Computed values

Formula	Space group	Case	Theory	Remark	Isotropic hyperfine constant a(²⁹Si) [MHz]	A_dip(²⁹Si) (A∥ = A_iso + 2A_dip) [MHz]
Si	-	C-C pair (C_{Si}–C_{i}), charge -1, spin 1/2, about C2v symmetry, nucleus: Si with 1 C at 1.85 Å and 3 Si at 2.34 to 2.43 Å, 2.77 Å from the atom with the most spin, mean of 2 alike	HSE06	the isotropic part lacks core polarization	-124	-5.64
β-Si3N4	P63/m	Pt on Si's site, charge +1, spin 1/2, about Cs symmetry, nucleus: Si with 4 N at 1.72 to 1.75 Å, 2.98 Å from the atom with the most spin, mean of 2 alike	DD-PBE0 on HSE06 geometries	the isotropic part lacks core polarization	-6.06	-0.83
zinc-blende SiC	-	vacancy-H pair (V_{Si}–H_{i}), 3C polytype, charge 0, spin 3/2, about C3v symmetry, nucleus: Si with 4 C at 1.85 to 1.89 Å, 1.85 Å from the atom with the most spin, mean of 6 alike	HSE06	a state with opposed spins is lower; not HSE06's ground state; the isotropic part lacks core polarization	10.9	0.19
quartz (SiO2)	No. 154	Mg-N pair (Mg_{Si}–N_{O}), charge 0, spin 1/2, about C1 symmetry, nucleus: Si with 4 O at 1.60 to 1.71 Å, 2.87 Å from the atom with the most spin	r2SCAN on HSE06 geometries	the isotropic part lacks core polarization	-3.01	-2.11
zinc-blende SiGe	No. 216	C-vacancy pair (C_{Si}–V_{Si}), an ordered alloy, charge +1, spin 1/2, about Cs symmetry, nucleus: Si with 4 Ge at 2.40 to 2.41 Å, 6.12 Å from the atom with the most spin, mean of 2 alike	DD-PBE0 on HSE06 geometries	sensitive to the k-mesh; the isotropic part lacks core polarization	-8.07	-1.58